Computed values

crystal & system & functional & remark & -1/-2 trap level above the valence band edge of amorphous Al2O3 [eV] \\
\hline
interstitial O near the interface of amorphous Al2O3 on amorphous SiO2 & 2.0 Å into the amorphous Al2O3 from interface 1, bonded to 3 Al at charge +2, bonded to 4 Al at charge -2 & TASK & one site in one model; one charge is only metastable; the glass itself may hold the carrier; includes a wider rearrangement of the stack; not converged with the cell's size; an unsure charge correction; the same calculation in HSE06 missed its lab check & -0.48 \\